Calculated properties

We ran r2SCAN+rVV10 on an F atom (in F5Mo; bonded to Mo; one of 4 alike) of reacted MoF6 (split into F5MoO (with O from the slab, with no bond to the surface) and F (on Al)) on a-Al2O3 (7.2 OH/nm²) (coverage = 0.90/nm2) (remark: one small patch, and a learned potential made the glass; the surface is metastable, as it has a lower form; includes a rearrangement of the slab; other products may be lower) and found that its bond distance R(F–Mo) is 1.87 angstrom and its perpendicular height above the outermost heavy atom of the adsorbate-free substrate is -0.3 angstrom.